Compound; Space group; Case; Method; Remark; Result
Sc3Pd2Zn; -; (110) film, about 9 Å thick, with Ni for the outermost Pd; DFT-PBEsol; -; work function φ 3.56 eV
Ni3In; P63/mmc; -; SOGGA; -; "DOS within ~0.4 eV of EF 1.182 states/eV per atom; spin polarization around the Fermi energy -18.67 %; maximum spin magnetic moment on a single atom 0.170 μB"
orthorhombic ytterbium platinum germanide (YbPtGe); Pnma; (010) face, 4.4-Å-thick slab; DFT-PBEsol; -; specific surface energy 1.33 J/m2
SrPdSi; P213; -; DFT (LDA); doubtful: it includes the strain energy of another functional's geometry; formation energy per atom -0.79 eV/atom